DFT results

crystal & space group & case & functional & remark & result & experimental value \\
\hline
Bi$_2$InSbTe$_6$ & No. 8 & two-dimensional crystal, N = 2 layers & PBE+D3(BJ) & - & mean distance to the nearest neighbour 3.009 Å; height between the outermost atoms 17.52 Å; mean spacing of the layers 10.05 Å & - \\
(100)-oriented ZrTiSi$_2$ surface & No. 31 & 7.4 Å slab & PET-MAD-S 1.6 (machine-learned potential) & - & surface energy 2.0 J/m2 & - \\
CdSiN$_2$ & No. 160 & neutral V$_{\mathrm{Cd}}$, 28-atom host supercell, chemical potentials taken from the elemental phases & PBE & - & defect formation energy 1.5 eV & - \\
TaSi2 & Fddd & (001) surface, 13.0 Å film & PBE & - & mean distance to the nearest neighbour 2.569 Å; distance between the film's outermost nuclei 11.12 Å; shortest distance between two atoms 2.529 Å & - \\
As1 Br1 Na4 & I4/mmm, #139 & S$_{\mathrm{Br}}$ defect, 1 of 4 replaced & LDA & - & theoretical gap between filled and empty levels 0.000 eV & - \\
(010)-oriented Ga$_3$As$_2$Sb surface & No. 44 & 18.5 Å slab & HSE06@PBE & - & ionization energy 4.8 eV & - \\
InGaO3 & Cm & neutral Ga vacancy (4-fold site), 30-atom cell & r2SCAN+rVV10 & - & net spin moment of the cell 3 μB; largest spin moment on one atom 0.679 μB & - \\
PbCdTe2 & R-3m & (11-20) surface, 4.4 Å film & PBEsol & - & mean distance to the nearest neighbour 2.833 Å; distance between the film's outermost nuclei 2.463 Å; shortest distance between two atoms 2.785 Å & - \\
Hf$_4$Te$_3$SO$_{20}$ & No. 6 & - & PBE & - & mean distance from S to its 4 nearest neighbours 1.486 Å; mean distance from Te to its 4 nearest neighbours 1.828 Å & - \\
In2BrI & Amm2 & - & PBEsol & - & transverse speed of sound in a polycrystal 1.308 km/s; elastic Debye temperature 136.6 K & - \\
(010)-oriented IrPd$_2$ surface & No. 65 & 17.4 Å slab & PBEsol & - & density of states within about 0.2 eV of the Fermi level 1.563 states/eV per atom & - \\
BiSb$_3$Se$_2$Te$_4$ & - & neutral V$_{\mathrm{Se}}$ (next to 1 Bi and 5 Sb) in a sheet, supercell size: 20 atoms & PBE & - & ionization energy 4.4 eV & - \\
Sn$_4$SeTe$_3$ & No. 12 & Al$_{\mathrm{Sn}}$ (next to 2 Se and 4 Te), 12.5% Al-doped & PBEsol & - & theoretical gap between filled and empty levels 0.000 eV & - \\
(001)-oriented Si-I surface & - & d$_{slab}$ = 4.1 Å, hydrogen termination & LDA & - & electron affinity 3.7 eV & - \\
(110)-oriented bcc Fe surface & No. 229 & 4.0 Å slab & PBEsol & doubtful: it includes the strain energy of another functional's geometry & surface energy 2.8 J/m2 & Fe (δ, Im-3m): mean surface energy 1.91 J/m² (at melting point, in argon, zero creep) \\
V$_2$CN & No. 123 & - & MACE-MPA-0 (machine-learned potential) & - & energy of formation -0.7 eV/atom & - \\
TaSe$_2$ & - & neutral V$_{\mathrm{Ta}}$ in a sheet, supercell size: 36 atoms & r²SCAN & - & work function 5.0 eV & - \\
HfNbAlC & No. 164 & - & PBE & - & density of states within about 0.4 eV of the Fermi level 0.347 states/eV per atom & - \\
Hf$_2$ZrS$_4$Se$_2$ & No. 12 & two-dimensional crystal, N = 2 layers & r²SCAN & - & ionization energy 6.3 eV & - \\
Bi1 Fe2 O6 Ti1 & R3, #146 & Co$_{\mathrm{Fe}}$ defect (6-fold site), 1 of 8 replaced & PBEsol & not the ground state & substitution energy 0.6 eV & - \\
CaCdGeP2 & P63mc & Al substituting for Cd, 1 in 6 & MACE-MPA-0 (machine-learned potential) & - & substitution energy -1.2 eV & - \\
SbVTe2Se2 & - & sheet & HSE06 & - & theoretical band gap 0.0 eV & - \\
Ni$_2$GeSi & No. 25 & - & vdW-DF-cx & doubtful: it includes the strain energy of another functional's geometry & energy of formation -0.3 eV/atom & - \\
ZrN & - & (10-10)-oriented slab, around 8 angstroms thick, outermost nitrogen swapped out for phosphorus & PBEsol & - & mean distance to the nearest neighbour 2.315 Å; height between the outermost atoms 8.424 Å; distance from a replaced site to the nearest atom of the rest of the film 2.606 Å & - \\